gallium aluminum arsenide Ga₅AlAs₆ (space group P3m1) by GGA-PBEsol => calculated smallest direct gap 0.256 eV